First-principles data

With r2SCAN with HSE06 band edges, we obtain for Mg on La's site in La2ZnPdO6 [P21/c] (in equilibrium with the phases into which the crystal would decompose) a formation energy in the +1 charge state with the Fermi level at the valence band maximum of 3.04 eV and a formation energy in the -1 charge state with the Fermi level at the valence band maximum of 3.92 eV. Calculations on the (111) surface of Li23Sr6 [Fm-3m] (ending in 3 Li over 3 Sr) with DFT-r2SCAN yield a work function of 2.76 eV. With PBE0, we obtain for a F-for-O substitution complexed with H at an interstitial site in cubic O3Sc2 [Ia-3] a transition level ε(+2/0) measured from the VBM of 3.87 eV, a transition level ε(0/-1) measured from the VBM of 5.92 eV and a transition level ε(-1/-2) measured from the VBM of 5.99 eV. Calculations on the (100) surface of HfZr2FeCu2Al3 [Amm2] (ending in Cu2Al3 over HfZr2Fe) with DFT-r2SCAN yield a work function of 4.47 eV. With DFT-HSE06, we obtain for a (010)-oriented monoclinic Ba5Bi2O10 surface [Cc] (Ba2O2-terminated, with O beneath, from the bulk band edges) an IP of 4.89 eV. With r2SCAN+rVV10, we obtain for a disordered solid solution of In0.233Y0.767Te [Fm-3m] a ΔH_mix of -63.8 meV per atom, an Ω (regular solution model) of -0.713 eV per shared site, a mass density of 6.10 g/cm3 and a deviation from Vegard's law, (V − V_Vegard)/V_Vegard of 4.1 %. Calculations on a Te vacancy in monoclinic InSiTe3 [C2/m] (Wyckoff position 4i (0.25, 0, 0.26)) with DD-RSH-CAM (remark: further charges may be stable) yield a transition level ε(+2/0) measured from the VBM of 0.42 eV and a transition level ε(+2/0) measured down from the CBM of 0.80 eV. With r2SCAN+rVV10, we obtain for tetragonal CoFeSe2 [P-4m2] a center-to-center distance between adjacent layers in the bulk of 5.55 angstrom and a shortest interlayer contact of 3.72 angstrom. With r2SCAN with HSE06 band edges, we obtain for a Mg-for-Y substitution in monoclinic F7SnY [P2_1/c] (at the allowed chemical potentials that minimize its formation energy) (remark: further charges may be stable) a formation energy in the +1 charge state with the Fermi level at the valence band maximum of 1.38 eV, a formation energy in the 0 charge state with the Fermi level at the valence band maximum of 1.34 eV and a formation energy in the -1 charge state with the Fermi level at the valence band maximum of 4.74 eV. With DFT-r2SCAN, we obtain for As on Si's site next to a vacancy of Si in zinc-blende SiGe [F-43m] (an ordered alloy) (remark: As_Si–v_Si(-1) can rearrange into a lower defect; As_Si–v_Si(-2) can rearrange into a lower defect) a transition level ε(-1/-2) measured from the VBM of 0.58 eV. Calculations on a (210)-oriented cubic perovskite NbO3Sr surface (NbO2-terminated, with SrO beneath and, on the other side, SrO-terminated, with NbO2 beneath) with DFT-r2SCAN yield an avg. surface energy γ_s of 1.41 J/m2 and a mean direction-averaged surface stress (tensile positive) of 0.1 N/m. With r2SCAN+rVV10 with HSE06 band edges, we obtain for O on Sb's site in Ga2AlSb3 [I-4m2] (site 4f at 0 0.5 0.58) a zero-phonon energy for electron capture at a centre of charge 0 of 0.68 eV, a relaxation energy for electron capture in charge state 0 of 0.32 eV, a mean phonon energy ħω for electron capture at q = 0 of 20 meV, a classical barrier for nonradiative electron capture in the 0 charge state of 0.10 eV, a peak photon energy emitted if electron capture by the 0 charge state is radiative of 0.36 eV and a photoluminescence linewidth at 300 K for recombination of a conduction-band electron with the defect in charge state 0 of 0.31 eV. Calculations on the (001) surface of K6Ti2O7 [P21/c] (ending in O over K and TiO, from the bulk band edges) with DFT-r2SCAN yield an E_vac − E_CBM of 0.87 eV. Calculations on a (010)-oriented orthorhombic Bi2Co2NbSc surface [Pmn2_1] (ScBi-terminated, with Co beneath) with DFT-r2SCAN yield a surface relaxation Δz of the outer Sc atoms (relative to the slab center, outward positive) of -0.15 angstrom and a surface relaxation Δz of the outer Bi atoms (relative to the slab center, outward positive) of 0.22 angstrom. Calculations on a (110)-oriented orthorhombic CuGaSeTe surface [I2_12_12_1] (CuGaTe2-terminated, with CuGaSe2 beneath, from the bulk band edges) with r2SCAN+rVV10 yield an IP of 4.91 eV. With r2SCAN with HSE06 band edges, we obtain for an Y vacancy in 2H-CuO2Y (at the allowed chemical potentials that minimize its formation energy) (remark: further charges may be stable) a formation energy in the -2 charge state with the Fermi level at the valence band maximum of 6.29 eV and a formation energy in the -3 charge state with the Fermi level at the valence band maximum of 7.89 eV.